Simulation summary

When Cd at the Sn position in Co2 Mn1 Sn1 (Fm-3m, no. 225) (doped with 25% cadmium) is calculated with optB86b-vdW, the electronic density of states near the Fermi level (within about 0.4 eV) is 0.652 states/eV per atom, the spin polarization around the Fermi energy is 35.49 %, the cell spin magnetic moment is 18.42 Bohr magnetons and the max. atomic spin moment ms is 3.040 Bohr magnetons. When ordered Rb2Al0.5In2.5 (I4mm, no. 107) is calculated with r²SCAN (remark: doubtful: the cell and its end members may not have kept one structure), the ΔE_mix vs. I4/mmm Rb2In3 and I4/mmm Rb2Al3 is 31.17 meV per atom. When Ca4 Mg1 S1 Te4 (Immm, no. 71) is calculated with GGA-PBEsol, the formation enthalpy is -1.6 eV atom⁻¹. When a neutral Li vacancy defect (6-fold site) in Li2 Mn1 O6 Te1 (C2, no. 5) (30-site supercell, all Δμ = 0 relative to the elemental phases) is calculated with HSE (remark: doubtful: it includes the strain energy of another functional's geometry), the formation enthalpy is 5.2 eV. We ran r²SCAN on a neutral S vacancy defect (site 1 of 8) in Hf2 Nb1 S8 Zr1 (Pm, no. 6) (24 atoms per supercell) and found that its electronic density of states near the Fermi level (within about 0.4 eV) is 0.358 states/eV per atom. We ran GGA-PBEsol on Nb substituting for W in TiV4W (F-43m) (1 in 4) and found that its electronic density of states near the Fermi level (within about 0.4 eV) is 1.368 states/eV per atom. When a neutral Pt interstitial in HfPtSi (P21/m) (36-atom cell, from the pure elements) is calculated with r2SCAN+SOC (remark: doubtful: it includes the strain energy of another functional's geometry), the formation enthalpy is 3.9 eV. We ran GGA-PBEsol on Cr at the Nb position in ordered Ta0.5Nb0.5W (P4/mmm, no. 123) (1 of 8 replaced) and found that its electronic density of states near the Fermi level (within about 0.4 eV) is 0.676 states/eV per atom. We ran r²SCAN on Ag1 Cu2 Pt1 (110) (P4/mmm, no. 123) (film 3.9 angstroms in thickness) and found that its computed energy gap is 0.0 eV. We ran r2SCAN+D3(BJ)+SOC on a 2D form of Hf1 S6 Sn1 Zr1 (R3, no. 146) (1 monolayer) and found that its ionization potential (IP) is 6.9 eV. We ran PET-MAD-S 1.6 (machine-learned potential) on a neutral As vacancy in Al5PAsSb3 (R3m) (40-atom cell, from the pure elements) and found that its formation enthalpy is 4.1 eV. We ran r²SCAN on a neutral O vacancy defect (6-fold site) in Mg1 O6 Rh1 Sr2 (I4/m, no. 87) (30 atoms per supercell) (remark: not the ground state) and found that its max. atomic spin moment ms is 1.125 Bohr magnetons. When Mg at the Al position (site 1 of 2) in D022 NbAl3 (I4/mmm, no. 139) (1 of 27 replaced) is calculated with r²SCAN, the a is 3.845 Å, the lattice constant c is 8.592 Å, the mean distance between the dopant and its 12 nearest neighbours is 2.847 Å and the atomic volume change ΔΩ/Ω0 is 0.746 %. When the (111) surface of Nb (Fd-3m) (15.4 Å film) is calculated with r2SCAN+SOC, the E_vac − EF is 4.2 eV. In experiments on Nb (bcc, Im-3m), the work function is 4.36 eV (single crystal, (111) face). When Fe1 Pd1 Pt3 (Cm, no. 8) is calculated with MACE-MPA-0 (machine-learned potential), the bulk modulus B0 is 222 GPa. We ran GGA-PBEsol on ordered Na0.5Li0.5AuBr2 (P2/m, no. 10) (remark: doubtful) and found that its hole effective mass mh* harmonically averaged over directions is 1.363 mₑ. When Ba2 Ga6 Ir1 Ru1 (Fm-3m, no. 225) is calculated with r²SCAN, the a is 9.675 Å. When As1 Cu1 F5 (C2/c, no. 15) is calculated with SevenNet-0+D3(BJ) (machine-learned potential) (remark: not the ground state), the formation enthalpy is -1.8 eV atom⁻¹. When Mn at the Mg position in Cu2 Mg1 (P6_3/mmc, no. 194) (1 of 12 replaced) is calculated with HSE, the substitution energy is 0.3 eV. When Mn1 Sb2 Sr1 (P4/nmm, no. 129) is calculated with HSE (remark: not the ground state), the computed energy gap is 0.0 eV. When ordered Cd0.75Zn0.25S0.25Te0.75 (11-20) (R3m, no. 160) (film 11.0 angstroms in thickness) is calculated with DFT-LDA, the ionization potential (IP) is 5.5 eV. When As1 Y1 Zr1 (I4/mmm, no. 139) is calculated with r2SCAN+D3(BJ), the volume per atom is 22 Å^3/atom. When B12 Yb1 (001) (Fm-3m, no. 225) (film 11.2 angstroms in thickness) is calculated with HSE (remark: doubtful: it includes the strain energy of another functional's geometry), the surface energy per unit area is 4.1 J m-2. We ran DFT-LDA on a neutral Zn vacancy defect in a sheet of In2 S4 Zn1 (28-site supercell, all Δμ = 0 relative to the elemental phases) and found that its formation enthalpy is 4.1 eV. We ran BLYP on a (001) film of Sc5Bi4Se (about 15 Å thick (on the ordered crystal's own axes), with Sb for the outermost Bi) and found that its computed energy gap is 0.0 eV. When Co2 Ir2 Ru1 (P-3m1, no. 164) is calculated with GGA-PBEsol, the volume per atom is 13 Å^3/atom. When ordered WPd6In0.5Ga0.5 (I4/mmm, no. 139) is calculated with PET-OMat-S (machine-learned potential), the bulk modulus B0 is 169 GPa. We ran r²SCAN on Rh1 Ti2 W1 (110) (P4/mmm, no. 123) (film 4.4 angstroms in thickness) and found that its electronic density of states near the Fermi level (within about 0.2 eV) is 1.358 states/eV per atom. We ran HSE on Al5 Co1 Pd4 (101) (P4/mmm, no. 123) (film 5.8 angstroms in thickness) and found that its computed energy gap is 0.0 eV. We ran EAM (force field) on the (110) surface of Pt5Ag (P4/mmm) (3.9 Å film) and found that its surface energy per unit area is 2.1 J m-2. We ran HSE on Mg1 Pb3 S2 Se1 Te1 (P1, no. 1) and found that its computed energy gap is 0.9 eV. When a neutral N interstitial in Mo2Rh5Co (Amm2) (32-atom cell) is calculated with DFT-LDA (remark: doubtful), the cell spin magnetic moment is 0.044 Bohr magnetons.